We ran HSE06 ΔSCF on a Hf atom (bonded to 6 O at 2.00 to 2.18 Å; 2.5 Å from the defect's centre; 1.6 Å into the monoclinic HfO2 from the interface) at an O vacancy (charge 0; 0.2 Å into the monoclinic HfO2 from the interface) in a stack of monoclinic HfO2(001) on amorphous SiO2 (remark: atoms' shifts narrowly missed their lab check; one small model of the interface; the frozen core made Hf's shifts 21% too large in test molecules) and found that its Hf 4f BE shift vs. the mean BE inside defect-free m-HfO2 is -0.05 eV.

When interstitial H next to interstitial H in HfZrO4 [Pc] (polar orthorhombic phase, Hf and Zr in alternate (001) planes, charge -2, atom: Hf with 1 H at 2.02 Å and 7 O at 2.06 to 2.26 Å, 2.0 Å from the defect) is calculated with HSE06 ΔSCF on r2SCAN geometries (remark: such values missed their lab check, which had only other elements; the frozen core may make Hf's shifts 10 to 20% too large), the Hf 4f binding energy shift with respect to the pristine bulk is -0.62 eV.

We ran HSE06 ΔSCF on r2SCAN geometries on interstitial H next to interstitial H in monoclinic HfO2 [P21/c] (charge 0, atom: Hf with 2 H at 2.03 to 2.09 Å and 7 O at 2.07 to 2.25 Å, 2.0 Å from the defect) (remark: such values missed their lab check, which had only other elements; the frozen core may make Hf's shifts 10 to 20% too large) and found that its Hf 4f binding energy shift with respect to the pristine bulk is -0.01 eV.

When a Hf atom (bonded to 5 O at 2.00 to 2.29 Å and 1 F at 2.12 Å; bonded to the added F; 0.4 Å into the amorphous HfO2 from the interface) at an O vacancy with added F (charge +1; 0.3 Å into the amorphous InGaZn4O7 from the interface) in a stack of amorphous HfO2 on amorphous InGaZn4O7 is calculated with r2SCAN ΔSCF on HSE06 geometries (remark: atoms' shifts narrowly missed their lab check; one small model of the interface; the frozen core made Hf's shifts 21% too large in test molecules), the ΔEB(Hf 4f) relative to the same atom in the defect-free system is 0.47 eV.